First-principles data

Task: estimate the HSE06 hybrid DFT result for ZnIr2Se4 in Fd-3m.
Answer: calculated E_g (direct) 1.69 eV, calculated band-gap energy (incl. SOC) 1.60 eV and calculated min. direct gap (incl. SOC) 1.64 eV

Q: What does r2SCAN+rVV10 give for Y2BiSb in I41/amd?
A: The interband part of Im ε(ω) at a photon energy of 0.5 eV is 3.6, the interband part of Im ε(ω) at a photon energy of 0.75 eV is 0.74, the interband part of Im ε(ω) at a photon energy of 1 eV is 8.2, the interband part of Im ε(ω) at a photon energy of 1.25 eV is 15, the interband part of Im ε(ω) at a photon energy of 1.5 eV is 14 and the interband part of Im ε(ω) at a photon energy of 2 eV is 12.